{"formula": "rhombohedral BiCrO3", "sg": "R3c, rhombohedral", "xc": "r²SCAN", "ΔHf [eV atom⁻¹]": -1.84}
{"formula": "tetragonal ordered ZrHfSi0.25Ge0.75", "sg": "I4mm, tetragonal", "xc": "r²SCAN+SOC", "cell volume per atom [Å^3/atom]": 19.8}
{"formula": "orthorhombic SnPbGe2", "sg": "Pmc2_1, orthorhombic", "xc": "r²SCAN", "cell volume per atom [Å^3/atom]": 30.2}
{"formula": "Li5NBr2", "sg": "Immm", "case": "at 4 GPa", "xc": "MACE-MPA-0 (machine-learned potential)", "cell volume per atom [Å^3/atom]": 15.2}
{"formula": "monoclinic PtCuZn4", "sg": "C2/m, monoclinic", "xc": "r²SCAN", "mean distance d_avg of the 12 nearest atoms from the Pt site [Å]": 2.675}
{"formula": "MgHfN2", "sg": "I41/amd", "xc": "r²SCAN", "minimum optical phonon frequency ω_min at the Γ point (imaginary modes negative) [cm-1]": 135.7, "κl,avg (300 K) [W/(m·K)]": 18.21, "κph(300 K) perpendicular to the c axis [W/(m·K)]": 19.03, "κL along the c axis at 300 K [W/(m·K)]": 16.57, "isotopically pure lattice thermal conductivity κ_pure at 300 K, averaged over x, y and z [W/(m·K)]": 18.55}
{"formula": "SNF", "sg": "P-421c", "xc": "r²SCAN+rVV10", "calculated minimum direct energy gap [eV]": 3.933}
{"formula": "tetragonal ordered In0.5Ga0.375Al0.125P", "sg": "P-4m2, tetragonal", "xc": "r²SCAN", "hole eff. mass (directional harmonic avg.) [m₀]": 0.225}